First-principles data

- TaC (Fm3̄m), La replacing Ta: optB86b-vdW on r2SCAN geometries (remark: not checked against measurements) dissolution energy of La with elemental bulk La and Ta as reference states 4.00 eV